formula, method, result, measured
"interface of InAlP (In fraction 0.875) with In₀.₄₃₇₅Ga₀.₅₆₂₅As₀.₂₅P₀.₇₅, strained to InP (110)", HSE06 + spin-orbit coupling, conduction band offset (In₀.₄₃₇₅Ga₀.₅₆₂₅As₀.₂₅P₀.₇₅ relative to In₀.₈₇₅Al₀.₁₂₅P) -0.250 eV; valence band offset (In₀.₈₇₅Al₀.₁₂₅P relative to In₀.₄₃₇₅Ga₀.₅₆₂₅As₀.₂₅P₀.₇₅) -0.300 eV; computed band gap of In₀.₈₇₅Al₀.₁₂₅P 1.54 eV; computed band gap of In₀.₄₃₇₅Ga₀.₅₆₂₅As₀.₂₅P₀.₇₅ 0.987 eV, -
AlAs/In0.3125Al0.6875As on AlAs(001), HSE06 + spin-orbit coupling, conduction band offset (In₀.₃₁₂₅Al₀.₆₈₇₅As relative to AlAs) 0.0932 eV; valence band offset (AlAs relative to In₀.₃₁₂₅Al₀.₆₈₇₅As) -0.310 eV; computed band gap of AlAs 1.99 eV; computed band gap of In₀.₃₁₂₅Al₀.₆₈₇₅As 1.78 eV, -
"interface of InAlP (In fraction 0.75) with InP, strained to InP (001)", HSE06 + spin-orbit coupling, conduction band offset (InP relative to In₀.₇₅Al₀.₂₅P) -0.330 eV; valence band offset (In₀.₇₅Al₀.₂₅P relative to InP) -0.0445 eV; computed band gap of In₀.₇₅Al₀.₂₅P 1.76 eV; computed band gap of InP 1.38 eV, -
Zn0.25Cd0.75Se/Zn0.3125Cd0.625Mg0.0625S0.6875Se0.3125 on InP(001), HSE06 + spin-orbit coupling, conduction band offset (Zn₀.₃₁₂₅Cd₀.₆₂₅Mg₀.₀₆₂₅S₀.₆₈₇₅Se₀.₃₁₂₅ relative to Zn₀.₂₅Cd₀.₇₅Se) 0.183 eV; valence band offset (Zn₀.₂₅Cd₀.₇₅Se relative to Zn₀.₃₁₂₅Cd₀.₆₂₅Mg₀.₀₆₂₅S₀.₆₈₇₅Se₀.₃₁₂₅) 0.382 eV; computed band gap of Zn₀.₂₅Cd₀.₇₅Se 1.51 eV; computed band gap of Zn₀.₃₁₂₅Cd₀.₆₂₅Mg₀.₀₆₂₅S₀.₆₈₇₅Se₀.₃₁₂₅ 2.07 eV, -
"interface of Si with Ge, strained to Si₀.₆₈₇₅Ge₀.₃₁₂₅ (001)", HSE06 + spin-orbit coupling, conduction band offset (Ge relative to Si) 0.588 eV; valence band offset (Si relative to Ge) -0.890 eV; computed band gap of Si 0.918 eV; computed band gap of Ge 0.616 eV, "the interface of Si with Ge: conduction band offset = 0.12 eV (Si's edge is the higher, 298 K, n-n heterojunction, Ge grown on cleaved Si, capacitance-voltage), valence band offset = 0.228 eV (in size, 298 K, n-Ge on p-Si heterojunction, capacitance-voltage)"
"interface of GaAs with AlGaAs (Al fraction 0.9375), strained to GaAs (110)", HSE06 + spin-orbit coupling, conduction band offset (Al₀.₉₃₇₅Ga₀.₀₆₂₅As relative to GaAs) 0.117 eV; valence band offset (GaAs relative to Al₀.₉₃₇₅Ga₀.₀₆₂₅As) 0.543 eV; computed band gap of GaAs 1.30 eV; computed band gap of Al₀.₉₃₇₅Ga₀.₀₆₂₅As 1.96 eV, -
"interface of Ge with Si₀.₁₂₅Ge₀.₈₄₃₇₅Sn₀.₀₃₁₂₅, strained to Si₀.₂₅Ge₀.₇₅ (001)", HSE06 + spin-orbit coupling, conduction band offset (Si₀.₁₂₅Ge₀.₈₄₃₇₅Sn₀.₀₃₁₂₅ relative to Ge) 0.0140 eV; valence band offset (Ge relative to Si₀.₁₂₅Ge₀.₈₄₃₇₅Sn₀.₀₃₁₂₅) 0.0502 eV; computed band gap of Ge 0.704 eV; computed band gap of Si₀.₁₂₅Ge₀.₈₄₃₇₅Sn₀.₀₃₁₂₅ 0.768 eV, -
"interface of InAlAs (In fraction 0.1875) with GaAsP (P fraction 0.1875), strained to GaAs (001)", HSE06 + spin-orbit coupling, conduction band offset (GaAs₀.₈₁₂₅P₀.₁₈₇₅ relative to In₀.₁₈₇₅Al₀.₈₁₂₅As) -0.0473 eV; valence band offset (In₀.₁₈₇₅Al₀.₈₁₂₅As relative to GaAs₀.₈₁₂₅P₀.₁₈₇₅) -0.341 eV; computed band gap of In₀.₁₈₇₅Al₀.₈₁₂₅As 1.85 eV; computed band gap of GaAs₀.₈₁₂₅P₀.₁₈₇₅ 1.46 eV, -
"interface of In₀.₁₈₇₅Al₀.₅₆₂₅Ga₀.₂₅As with InAlAs (In fraction 0.625), strained to In₀.₈₁₂₅Al₀.₁₈₇₅P (001)", HSE06 + spin-orbit coupling, conduction band offset (In₀.₆₂₅Al₀.₃₇₅As relative to In₀.₁₈₇₅Al₀.₅₆₂₅Ga₀.₂₅As) -0.349 eV; valence band offset (In₀.₁₈₇₅Al₀.₅₆₂₅Ga₀.₂₅As relative to In₀.₆₂₅Al₀.₃₇₅As) -0.157 eV; computed band gap of In₀.₁₈₇₅Al₀.₅₆₂₅Ga₀.₂₅As 1.68 eV; computed band gap of In₀.₆₂₅Al₀.₃₇₅As 1.17 eV, -
In0.6875Al0.25Ga0.0625As0.5P0.5/In0.4375Al0.5625As on InP(001), HSE06 + spin-orbit coupling, conduction band offset (In₀.₄₃₇₅Al₀.₅₆₂₅As relative to In₀.₆₈₇₅Al₀.₂₅Ga₀.₀₆₂₅As₀.₅P₀.₅) 0.193 eV; valence band offset (In₀.₆₈₇₅Al₀.₂₅Ga₀.₀₆₂₅As₀.₅P₀.₅ relative to In₀.₄₃₇₅Al₀.₅₆₂₅As) -0.0232 eV; computed band gap of In₀.₆₈₇₅Al₀.₂₅Ga₀.₀₆₂₅As₀.₅P₀.₅ 1.36 eV; computed band gap of In₀.₄₃₇₅Al₀.₅₆₂₅As 1.53 eV, -
"interface of β-(Al0.125Ga0.875)2O3 with β-(In0.125Ga0.875)2O3, strained to β-(In0.125Ga0.875)2O3 (2̄01)", a dielectric-dependent hybrid + spin-orbit coupling, conduction band offset (β-(In0.125Ga0.875)2O3 relative to β-(Al0.125Ga0.875)2O3) -0.139 eV; computed band gap of β-(Al0.125Ga0.875)2O3 4.97 eV; computed band gap of β-(In0.125Ga0.875)2O3 4.76 eV, -
In0.0625Al0.9375N/AlN on In0.0625Al0.9375N(10−10), HSE06 + spin-orbit coupling, conduction band offset (AlN relative to In₀.₀₆₂₅Al₀.₉₃₇₅N) 0.421 eV; computed band gap of In₀.₀₆₂₅Al₀.₉₃₇₅N 4.96 eV; computed band gap of AlN 5.55 eV, -